{"compound": "Rh3Ti(0001) surface", "space_group": "P63/mmc", "system": "10.8 Å thick film", "method": "HSE06", "N(E) within ~0.2 eV of E_F [states/eV per atom]": 0.535}
{"compound": "YPt2GaSi", "space_group": "P4/nmm", "method": "GGA-PBEsol", "N(E) within ~0.2 eV of E_F [states/eV per atom]": 0.526, "Hill shear modulus [GPa]": 33.97, "E_VRH [GPa]": 94.95, "C11 [GPa]": 204.5, "C12 [GPa]": 103.3, "C13 [GPa]": 143.5}
{"compound": "AgIn2Sn2", "space_group": "I4mm", "system": "(110) surface, 11.5 Å film", "method": "LDA", "N(E) within ~0.2 eV of E_F [states/eV per atom]": 0.444}
{"compound": "Co3Ir2(110) surface", "space_group": "I4/mmm", "system": "7.5 Å thick film", "method": "HSE06", "N(E) within ~0.2 eV of E_F [states/eV per atom]": 0.429, "DOS spin polarization near E_F [%]": -32.41, "maximum site-projected spin moment [Bohr magnetons]": 2.202}
{"compound": "Mo2TaTi", "space_group": "Cmcm", "method": "r²SCAN", "N(E) within ~0.2 eV of E_F [states/eV per atom]": 1.242}
{"compound": "Ta2CN(11-20) surface", "space_group": "P3m1", "system": "6.5 Å thick film", "method": "r²SCAN", "N(E) within ~0.2 eV of E_F [states/eV per atom]": 0.313}
{"compound": "Ga3CuLa(100) surface", "space_group": "I4mm", "system": "4.2 Å thick film", "method": "LDA", "remark": "doubtful", "N(E) within ~0.2 eV of E_F [states/eV per atom]": 0.432}
{"compound": "GaZn2Au2Sc(11-20) surface", "space_group": "P-3m1", "system": "8.9 Å thick film", "method": "HSE06", "N(E) within ~0.2 eV of E_F [states/eV per atom]": 0.273}
{"compound": "TiIrAu", "system": "(100) film, about 13 Å thick (on the ordered crystal's own axes)", "method": "GGA-PBEsol", "N(E) within ~0.2 eV of E_F [states/eV per atom]": 0.822}
{"compound": "Nb2WMoC4", "space_group": "P3m1", "method": "GGA-PBEsol", "N(E) within ~0.2 eV of E_F [states/eV per atom]": 0.436, "Hill shear modulus [GPa]": 179.0, "E_VRH [GPa]": 455.6, "C11 [GPa]": 560.5, "C12 [GPa]": 218.5, "C13 [GPa]": 161.4}
{"compound": "Sn2Al2La3(010) surface", "space_group": "Immm", "system": "4.6 Å thick film", "method": "HSE06", "N(E) within ~0.2 eV of E_F [states/eV per atom]": 0.703}
{"compound": "InY2La(100) surface", "space_group": "I-4m2", "system": "4.8 Å thick film", "method": "HSE06", "N(E) within ~0.2 eV of E_F [states/eV per atom]": 0.801}
{"compound": "PdPt5(110) surface", "space_group": "P4/mmm", "system": "5.9 Å thick film", "method": "LDA", "N(E) within ~0.2 eV of E_F [states/eV per atom]": 1.913}
{"compound": "Ir2YP2(100) surface", "space_group": "P4/nmm", "system": "4.1 Å thick film", "method": "r2SCAN+D3(BJ)-ATM", "N(E) within ~0.2 eV of E_F [states/eV per atom]": 0.752}
{"compound": "Al3CuZr3Si2(10-10) surface", "space_group": "P-62m", "system": "17.4 Å thick film", "method": "r²SCAN", "N(E) within ~0.2 eV of E_F [states/eV per atom]": 0.466}
{"compound": "CuAsSe(100) surface", "space_group": "Pnma", "system": "11.6 Å thick film", "method": "r²SCAN", "N(E) within ~0.2 eV of E_F [states/eV per atom]": 0.053}
{"compound": "SnGa2Au2Sr", "system": "film with its surfaces parallel to the (11-20) planes, around 9 angstroms thick, outermost gold swapped out for cadmium", "method": "OFR2", "N(E) within ~0.2 eV of E_F [states/eV per atom]": 0.403}
{"compound": "Au6CuAl2", "space_group": "Fmmm", "system": "(001) surface, 12.4 Å film", "method": "GGA-PBEsol", "remark": "doubtful", "N(E) within ~0.2 eV of E_F [states/eV per atom]": 0.320}
{"compound": "InAu2Y", "system": "film with its surfaces parallel to the (110) planes, around 7 angstroms thick, outermost gold swapped out for mercury", "method": "HSE06", "remark": "doubtful", "N(E) within ~0.2 eV of E_F [states/eV per atom]": 0.611}
{"compound": "Mg4Au3Ga", "space_group": "P4/mmm", "system": "(110) surface, 6.9 Å film", "method": "HSE06", "remark": "doubtful", "N(E) within ~0.2 eV of E_F [states/eV per atom]": 0.300}
{"compound": "NiCu", "space_group": "R-3m", "system": "(10-11) surface, 8.5 Å film", "method": "HSE06", "N(E) within ~0.2 eV of E_F [states/eV per atom]": 0.264, "DOS spin polarization near E_F [%]": -14.37, "maximum site-projected spin moment [Bohr magnetons]": 0.988}
{"compound": "LaO(001) surface", "space_group": "I-43m", "system": "11.1 Å thick film", "method": "TM", "N(E) within ~0.2 eV of E_F [states/eV per atom]": 0.547}
{"compound": "Mo4Nb5(110) surface", "space_group": "I4/mmm", "system": "20.4 Å thick film", "method": "HSEsol", "N(E) within ~0.2 eV of E_F [states/eV per atom]": 0.667}
{"compound": "Sn2Ti6O(111) surface", "space_group": "Fm-3m", "system": "19.1 Å thick film", "method": "r²SCAN", "N(E) within ~0.2 eV of E_F [states/eV per atom]": 1.193}
{"compound": "AlPtCa(010) surface", "space_group": "Pbcm", "system": "3.8 Å thick film", "method": "r²SCAN", "N(E) within ~0.2 eV of E_F [states/eV per atom]": 0.563}
{"compound": "Cu2Ge(001) surface", "space_group": "P4/nmm", "system": "11.9 Å thick film", "method": "HSE06", "remark": "doubtful", "N(E) within ~0.2 eV of E_F [states/eV per atom]": 0.315}
{"compound": "W4NbS10", "space_group": "Cm", "system": "2D sheet, 2-layer slab", "method": "HSE06+D3(BJ)", "N(E) within ~0.2 eV of E_F [states/eV per atom]": 0.189}
{"compound": "CrNbTe5(100) surface", "space_group": "P21/m", "system": "8.8 Å thick film", "method": "LDA", "N(E) within ~0.2 eV of E_F [states/eV per atom]": 0.751, "DOS spin polarization near E_F [%]": 33.81, "maximum site-projected spin moment [Bohr magnetons]": 2.016}
{"compound": "Pd5V(010) surface", "space_group": "Cmmm", "system": "11.4 Å thick film", "method": "HISS", "N(E) within ~0.2 eV of E_F [states/eV per atom]": 0.400, "DOS spin polarization near E_F [%]": 30.64, "maximum site-projected spin moment [Bohr magnetons]": 1.999}
{"compound": "YAl", "space_group": "Pm-3m", "system": "(110) surface, 12.6 Å film", "method": "HSE06", "N(E) within ~0.2 eV of E_F [states/eV per atom]": 0.333}
{"compound": "Zn2Sr3Ba(110) surface", "space_group": "P4mm", "system": "5.5 Å thick film", "method": "r²SCAN", "remark": "doubtful", "N(E) within ~0.2 eV of E_F [states/eV per atom]": 0.971}
{"compound": "AlZnPdTi(110) surface", "space_group": "F-43m", "system": "10.9 Å thick film", "method": "HSE06", "N(E) within ~0.2 eV of E_F [states/eV per atom]": 0.243}